DFT results

formula	symmetry	theory	result
B₅PdPt₈	#12	r²SCAN	N(E_F) including spin-orbit coupling 0.19 per eV per atom
Cu₂Ga₂Hf	#129	r²SCAN	N(E_F) including spin-orbit coupling 0.36 per eV per atom
Bi₂CaIn₅	#55	r2SCAN+rVV10	N(E_F) including spin-orbit coupling 0.33 per eV per atom
Bi₂CuSr	#129	r2SCAN+rVV10	N(E_F) including spin-orbit coupling 0.47 per eV per atom
AgCoSc₂Sn₂	#156	r²SCAN	N(E_F) including spin-orbit coupling 0.49 per eV per atom
Hf₄N₆Zr	#63	r²SCAN	N(E_F) including spin-orbit coupling 0.23 per eV per atom; binding energy per atom relative to free atoms (SOC included) 7.19 eV/atom
Ac₃Br₃Os	#11	r2SCAN+rVV10	N(E_F) including spin-orbit coupling 0.06 per eV per atom
AgIn2Te3	Imm2	r2SCAN+rVV10	N(E_F) including spin-orbit coupling 0.23 per eV per atom
AlAuZr	#187	r²SCAN	N(E_F) including spin-orbit coupling 0.49 per eV per atom
BiGa₃In₃	#148	r²SCAN	N(E_F) including spin-orbit coupling 0.43 per eV per atom
Ti2Fe2CoIrGa2	P-4m2	r²SCAN	N(E_F) including spin-orbit coupling 0.06 per eV per atom
Pd₄Sn₃	#139	r²SCAN	N(E_F) including spin-orbit coupling 0.34 per eV per atom